Calculated properties

A sheet of HfSn2S6 was studied in sX-LDA, where its computed maximum bandgap in the neighbourhood of the Fermi energy equals 1.506 eV and its computed ε(lowest unoccupied) − ε(highest occupied) equals 1.506 eV. Within PET-OMAD-S+D3(BJ) (machine-learned potential), Na3Ba2CaSb2Bi (Amm2) is found to have a volume per atom of 30.5 Å3/atom. Within PBEsol, substitutional Te on the Si site in C40 chromium disilicide (P6222, #180) (1/18 substitution) is found to have a net magnetic moment of the simulation cell (spin only) of 1.921 Bohr magnetons and a maximum local spin moment of 0.326 Bohr magnetons. Pd5Ni4 (Immm, #71) was studied in PET-OMat-S (machine-learned potential), where its volume per atom equals 13.4 Å3/atom.